{"compound": "LiCuS", "space_group": "Cmcm", "method": "r2SCAN", "net magnetization [μB/atom]": 0.00}